Simulation summary

compound; system; method; d(W–N) for the bond to the leaving group [Å]
first intermediate in the aqueous cleavage of the W-N bond of WO2(OH)-NHWO2OH (a cluster model of the oxidised surface of a nitride of W) by HO2⁻ (keeping its O-O bond); "3 further explicit waters, etchant at 1 mol/L, a path on which the metal first binds the new group; at this point: with the bond whole and a new group other than water on the metal"; B3LYP-D4/C-PCM; 2.066